DFT results

## Mo-site Ti at the commensurate MoSi2(110)/TaN(0001) heterointerface, with tetragonal MoSi2 and Ta-terminated TaN of WC type, substituting for Mo 3.4 Å from the interface plane, one solute atom per 0.71 nm², matched at 4:9 surface cells, rotated by 0.1°, TaN strained by 2.8% and 2.5%
r²SCAN results
remark: not checked against measurements; an idealized interface, with no sites tried inside the TaN
energy of the segregated solute minus that of the solute on a substitutional site in bulk MoSi2: -0.30 eV

## gas-phase ion-pair formation e⁻ + NbF5(NCMe) → NbF4(NCMe)⁺ + F⁻ + e⁻, NCMe: acetonitrile
r²SCAN-D4//ωB97X-D3(BJ) results
remark: not checked against measurements
thermodynamic threshold energy at 0 K: 8.83 eV